Computed values

the reaction C2H2* → 2 CH* on Si-terminated tetragonal MoSi2(112) by r²SCAN+rVV10//rev-vdW-DF2 (remark: not checked against measurements; the surface itself rearranges) => reaction energy (each species adsorbed separately) -0.62 eV
reaction Ir(MeCp)(chd)* → Ir(chd)* + (MeCp)* on Ir(111), chd: 1,3-cyclohexadiene by RPBE//rev-vdW-DF2 (remark: this method puts whole depositions too far uphill) => reaction energy (each species adsorbed separately) -2.25 eV
amorphous Al2O3 with 7.2 OH/nm², reaction Mo(C6H6)2 → Mo(C6H6)* + C6H6 at a full inhibitor layer of (dimethylamino)trimethylsilane (bound by SiMe3(NMe2) + H* → SiC3H9* + C2H7N; 2.7 per nm²), less one molecule per cell,, 1.11 nm² cell by rev-vdW-DF2//r²SCAN+rVV10 (remark: not checked against measurements; a structure isn't fully relaxed; one patch of a glass that a learned potential made; the slab has a lower form) => reaction energy (from the separated reactants to the separated products) 1.41 eV
dissociation of adsorbed SiClF2 into adsorbed SiF2 and Cl on Si/Ti-terminated C54 TiSi2(131) (a < b < c setting) by optB88-vdW//rev-vdW-DF2 (remark: not checked against measurements) => reaction energy (each species adsorbed separately) -0.57 eV
surface reaction CH3C(CH2)(CH3)N_ads → CH3C(CH3)N_ads + CH2_ads over Mo(321) by r²SCAN+rVV10//rev-vdW-DF2 (remark: not checked against measurements) => reaction energy (each species adsorbed separately) 0.16 eV
elementary step CHCHCCHCHO* + * → CHCHCCHCO* + H* on Cu(111) by RPBE//rev-vdW-DF2 (remark: not checked against measurements) => reaction energy (each species adsorbed separately) 0.52 eV
the reaction CH2CCHCCH* → CHCCHCCH* + H* on Al-terminated RuAl(100) by r²SCAN+rVV10//rev-vdW-DF2 (remark: not checked against measurements) => reaction energy (each species adsorbed separately) 0.30 eV
elementary step CH2NH* + * → CH2N* + H* on Ru(10-15) by rev-vdW-DF2 (remark: not checked against measurements) => reaction energy (each species adsorbed separately) -0.31 eV
the reaction SiH3* → SiH2* + H* on W(110) by rev-vdW-DF2 (remark: not checked against measurements) => reaction energy (each species adsorbed separately) -0.38 eV
surface reaction CH3NH(a) → CH3N(a) + H(a) on the N termination of ε-TaN(10-11) by optB88-vdW//rev-vdW-DF2 (remark: not checked against measurements) => reaction energy (each species adsorbed separately) -0.74 eV
Langmuir–Hinshelwood step cyclo[C(CHC)CCHCHCH](a) + O(a) → cyclo[C(CHC)CCCHCH](a) + OH(a) over Rh(211) by optB88-vdW//rev-vdW-DF2 (remark: not checked against measurements) => reaction energy (each species adsorbed separately) 0.03 eV
Cu2O(100) with bridging OH at an areal density of 5.6/nm², standing in for copper's native oxide, reaction O-H* + Ru(cymene)(chd) → O-Ru(cymene)(chd·H)* (Ru(cymene)(chd) = (1,3-cyclohexadiene)(p-cymene)ruthenium), 1.43 nm² cell by HSE06-D3(BJ)//r²SCAN+rVV10 (remark: not checked against measurements) => reaction energy (from the separated reactants to the adsorbed products) -0.37 eV
the reaction Ni(Cp)* + O* → Ni* + cyclo[CH(O)CHCHCHCH]* on Ni(111) by rev-vdW-DF2 (remark: this method puts whole depositions too far uphill) => reaction energy (each species adsorbed separately) 1.22 eV
the reaction Al(N(CH3)2)2* + RhCl3* → Al(N(CH3)2)2Cl* + RhCl2* on Al/Rh-terminated RhAl(110) by RPBE//rev-vdW-DF2 (remark: this method puts whole depositions too far uphill) => reaction energy (each species adsorbed separately) -1.20 eV
clean TiN(100) surface, reaction SiMe2(nBu)(NMe2) → C8H20NSi* + H* (by C-H scission, with the H going to the surface's N; SiMe2(nBu)(NMe2) = butyl(dimethylamino)dimethylsilane), 1.16 nm² cell by rev-vdW-DF2//r²SCAN+rVV10 (remark: not checked against measurements) => reaction energy (from the separated reactants to the adsorbed products) -0.35 eV
2×1-reconstructed Si(001), otherwise H-terminated, reaction H* + Br* → HBr(g) (recombinative desorption) at neighbouring atoms of two dimers in one row (Si-H and Ge-Br), 2.36 nm² cell by rev-vdW-DF2//r²SCAN+rVV10 (remark: not checked against measurements) => reaction energy (to the separated products) 2.77 eV